Computed values

formula & symmetry & theory & result & lab value \\
\hline
RbCdAlF6 & F-43m & DFT-HSE06 & calculated minimum direct energy gap 7.48 eV & - \\
LN-type zinc metastannate & - & DFT-HSE06 & calculated minimum direct energy gap 3.21 eV & band gap = 3.4 eV \\
black orthorhombic cesium lead iodide & - & DFT-HSE06 & calculated minimum direct energy gap 2.32 eV & - \\
scandium oxybromide & Pmmn & HSE06+D3 & calculated minimum direct energy gap 4.92 eV; ρ$_{calc}$ 3.98 g/cc; decomposition energy (negative if stable) -27 meV/atom & - \\
ZnBe$_2$O$_3$ & Imm2 & DFT-HSE06 & calculated minimum direct energy gap 5.17 eV & - \\
V2Mo2O11 & P-1 & DFT-HSE06 & calculated minimum direct energy gap 2.53 eV & - \\
CsCuZrBr$_6$ & P1 & r2SCAN+rVV10 & calculated minimum direct energy gap 2.22 eV & - \\
Li$_2$ZnH$_4$ & Fd-3m & DFT-HSE06 & calculated minimum direct energy gap 4.42 eV & - \\
Cu$_2$Al$_2$SeS$_3$ & Cmm2 & HSE06+D3 & calculated minimum direct energy gap 2.50 eV; ρ$_{calc}$ 3.98 g/cc; decomposition energy (negative if stable) 19 meV/atom & - \\
CaSc$_2$Se$_4$ & Pnma & DFT-HSE06 & calculated minimum direct energy gap 1.75 eV & - \\
Na$_2$TiGeO$_5$ & P4/nmm & DFT-r2SCAN & calculated minimum direct energy gap 4.00 eV & - \\
ReTeS & F-43m & r2SCAN+rVV10 & calculated minimum direct energy gap 0.79 eV & - \\
zinc antimonite & P4$_2$/mbc & DFT-HSE06 & calculated minimum direct energy gap 3.57 eV & - \\
zinc oxide & - & DFT-HSE06 & calculated minimum direct energy gap 2.51 eV; ρ$_{calc}$ 5.66 g/cc; decomposition energy (negative if stable) -961 meV/atom & band gap = 3.37 eV (wurtzite, bulk), density = 5.66 g/cm³ (hexagonal) \\
chalcopyrite silver indium sulfide & I-42d & DFT-r2SCAN & calculated minimum direct energy gap 0.82 eV & band gap = 1.9 eV (chalcopyrite, 298 K, low-temperature form) \\
Be$_2$PoTe & I-42d & DFT-HSE06 & calculated minimum direct energy gap 2.37 eV & - \\
Cu$_4$HfTe$_4$ & P-43m & DFT-HSE06 & calculated minimum direct energy gap 2.31 eV & - \\
LiYTe$_2$ & I-42d & r2SCAN+rVV10 & calculated minimum direct energy gap 2.67 eV & - \\
BaY$_2$Si$_3$O$_{10}$ & P2$_1$/m & DFT-r2SCAN & calculated minimum direct energy gap 5.64 eV & - \\
germanium disulfide & P4$_2$/nmc & DFT-HSE06 & calculated minimum direct energy gap 2.44 eV & - \\
sodium azide & P4/mbm & HSE06+D3 & calculated minimum direct energy gap 4.79 eV; ρ$_{calc}$ 2.13 g/cc & NaN3 (hexagonal, R-3m): density = 1.846 g/cm³ (293 K) \\
Li$_3$OI & P6$_3$/mmc & DFT-HSE06 & calculated minimum direct energy gap 3.57 eV & - \\
magnesium sulfate & R-3c & DFT-HSE06 & calculated minimum direct energy gap 7.56 eV & - \\
gallium phosphide & - & DFT-HSE06 & calculated minimum direct energy gap 2.72 eV; ρ$_{calc}$ 4.09 g/cc; decomposition energy (negative if stable) -453 meV/atom & smallest direct gap = 2.8 eV (zincblende, Γ15v to Γ1c), density = 4130 kg/m³ (cubic -43m) \\
thallium tantalum selenide & I-43m & DFT-HSE06 & calculated minimum direct energy gap 2.91 eV & - \\
Li2SO4 & I-42d & DFT-r2SCAN & calculated minimum direct energy gap 6.94 eV & - \\
Ba3MgS3Cl2 & P63/mcm & r2SCAN+rVV10 & calculated minimum direct energy gap 3.66 eV & - \\
Gd$_2$SnI$_2$ & P-3m1 & HSE06+D3 & calculated minimum direct energy gap 0.66 eV; ρ$_{calc}$ 6.64 g/cc & - \\
LaAlN$_2$ & P2$_1$/c & r2SCAN+rVV10 & calculated minimum direct energy gap 3.00 eV & - \\
Al2TeO6 & Fddd & DFT-HSE06 & calculated minimum direct energy gap 4.65 eV & - \\
CaAlGeH & R-3m & DFT-HSE06 & calculated minimum direct energy gap 1.14 eV & - \\
Cs$_3$TlV$_2$O$_6$F$_2$ & P-3m1 & DFT-HSE06 & calculated minimum direct energy gap 4.80 eV & - \\